First-principles data

bare NiSi(010), in the setting Pnma, whose b is the shortest axis, F atom (in CF; bonded to C) of reacted CF2 (split into CF (on Ni and Si) and F (on Si)), coverage 0.89 per nm² | PBEsol ΔSCF on r2SCAN+rVV10 geometries (remark: its lab check passed, but had no case like this; the thin slab distorts; the surface is metastable, as it has a lower form; other products may be lower) | core-level F 1s binding energy (from the Fermi level, calibrated to one measured line) 685.19 eV